Computed values

- otherwise H-terminated Si(001)-(2×1) with rebonded SB steps, reaction SiH2Cl* + H* → SiH2* + HCl(g) (elimination from an adsorbed fragment; the group's Cl leaves with the other site's H, and its Si atom bonds to that site) at two neighbouring rebonded atoms at a step's foot (Si-SiH2Cl and Si-H), 4.73 nm² supercell: RPBE//r²SCAN+rVV10 (remark: not checked against measurements) E_rxn to fully separated products 1.64 eV, reaction energy ΔE before by-product desorption, products adsorbed 1.76 eV, desorption energy of the gas-phase product -0.12 eV